{"formula": "CH/CoAl(110) adsorption system (Al/Co-terminated, 14.3 Al/nm² preadsorbed)", "case": "lateral cell area: 0.91 nm²", "xc": "RPBE//rev-vdW-DF2", "remark": "the same calculation in rev-vdW-DF2 missed its lab check on clean surfaces; the surface itself rearranges", "formation energy (against CH4(g) and H2(g)) [eV]": 1.24, "change in adsorption energy from the clean surface (positive if weaker) [eV]": 0.00}
{"formula": "C* on Ir(111) with 9.7 pre-adsorbed O* per nm²", "case": "lateral cell area: 1.03 nm²", "xc": "optB88-vdW//rev-vdW-DF2", "remark": "the same calculation in rev-vdW-DF2 missed its lab check on clean surfaces; the layer rearranges into a higher form than its reference, and a lower one may exist; the search may have missed a lower arrangement of the layer", "formation energy (against CH4(g) and H2(g)) [eV]": 3.20, "change in adsorption energy from the clean surface (positive if weaker) [eV]": 1.74}